Calculated properties

α-cristobalite SiO2(101) with 4.9 single silanols per nm², band of the B-O stretch of O bonded to B and Hf (mixed with the B-O stretch of OH bonded to B and Hf; B-O stretch of O bonded to B and Si; one mode per cell) at the reacting site after the step B-O-H* + HfCl4 → B-O-HfCl3* + HCl (earlier: BCl3 binds at O-H and loses Cl as HCl, then H2O replaces the grafted group's Cl with OH, releasing HCl (twice)), 1.6 nm² cell by rev-vdW-DF2 (remark: not checked against measurements; the product may have lower forms) → IR intensity per cell with the field normal to the surface 54 km/mol